DFT results

Hf$_{3}$Si (hafnium silicide) [Pm$\bar{3}$m, No. 221], (111) surface, 4.9 Å film; r2SCAN; E$_{vac}$ − E$_{F}$ 4.13 eV
intermetallic Ti$_{2}$Fe$_{3}$Pt$_{4}$(001) [C2/m, No. 12], 7.7 Å film; BEEF-vdW; E$_{vac}$ − E$_{F}$ 4.53 eV
ordered TiTa$_{0.5}$Nb$_{1.5}$(100) [P$\bar{1}$, No. 2], 10.4 Å film; PBEsol; E$_{vac}$ − E$_{F}$ 4.07 eV
Sc$_{6}$As$_{2}$S(010) [C2/m, No. 12], 3.7 Å film; BEEF-vdW; E$_{vac}$ − E$_{F}$ 3.09 eV
intermetallic Ti$_{3}$Ni$_{2}$(110) [P4/mmm, No. 123], 4.2 Å film; HSE06; E$_{vac}$ − E$_{F}$ 4.02 eV
Ni2GaGe2 [Pmmn], (010) surface, 8.2 Å film; r2SCAN; E$_{vac}$ − E$_{F}$ 4.65 eV
Na2AuCoO4 [Amm2], (010) surface, 7.2 Å film; PBEsol (remark: not the ground state); E$_{vac}$ − E$_{F}$ 3.92 eV
Nb$_{2}$Se (niobium selenide) [C2/m, No. 12], (100) surface, 20.8 Å film; r2SCAN+SOC; E$_{vac}$ − E$_{F}$ 3.92 eV